C dangling bond on a top-layer C_Si antisite back-bonded to three C atoms near the polar-face SiO2/4H-SiC interface (model 4), 0.9 Å into the 4H-SiC from interface 1, the Si face, (0001), of 4H-SiC against SiO2, total charge 0, reaction: C-H + HF → C-F + H2; r2SCAN + transition-state theory with a kT/h prefactor (remark: one path at one site in one model; an end point may not be fully relaxed; more than one step, with one saddle converged; a lower spin state wasn't relaxed; not checked against measurements); log₁₀ of the forward reaction rate (s⁻¹) including zero-point energy at 125 °C: -33.5; log₁₀ of the forward reaction rate (s⁻¹) including zero-point energy at 400 °C: -14.3; log10(k_rev/s⁻¹) with zero-point energy correction at 125 °C: -24.2; log10(k_rev/s⁻¹) with zero-point energy correction at 400 °C: -8.8
interface between SiO2 and Si(001) in model 3, Si dangling bond (backed by three Si, a centre of the Pb family) near the interface, 0.9 Å into the Si from interface 1, total charge 0, reaction: Si• + H2 → Si-H + H; RPBE + transition-state theory with a kT/h prefactor (remark: one path at one site in one model; the released atom ends up bonded, not free; the same calculation in HSE06 missed its lab check); log₁₀ of the forward reaction rate (s⁻¹) including zero-point energy at 125 °C: -1.5; log₁₀ of the forward reaction rate (s⁻¹) including zero-point energy at 400 °C: 4.6; log10(k_rev/s⁻¹) with zero-point energy correction at 125 °C: 5.1; log10(k_rev/s⁻¹) with zero-point energy correction at 400 °C: 8.5
host-network oxygen near the interface of a-In3GaZn2O8 covered by a-Al2O3, 3.2 Å into the amorphous Al2O3 from interface 2, total charge +1, reaction: O-H → H on another O, sought towards the channel's middle; r2SCAN + transition-state theory with a kT/h prefactor (remark: one path at one site in one model; the bonds that change differ from those named; not checked against measurements); log₁₀ of the forward reaction rate (s⁻¹) including zero-point energy at 125 °C: -0.3; log₁₀ of the forward reaction rate (s⁻¹) including zero-point energy at 400 °C: 5.3
an N dangling bond (backed by two Si) near the interface of Si3N4 on the polar faces of GaN, 2.7 Å into the amorphous Si3N4 from interface 1, the Ga face, (0001), of GaN against Si3N4, total charge 0, reaction: N• + H2 → N-H + H; LC-ωPBE + transition-state theory with a kT/h prefactor (remark: one path at one site in one model; the bonds that change differ from those named; the released atom ends up bonded, not free; not checked against measurements); log₁₀ of the forward reaction rate (s⁻¹) including zero-point energy at 125 °C: 4.9; log₁₀ of the forward reaction rate (s⁻¹) including zero-point energy at 400 °C: 8.4; log10(k_rev/s⁻¹) with zero-point energy correction at 125 °C: -14.5; log10(k_rev/s⁻¹) with zero-point energy correction at 400 °C: -3.1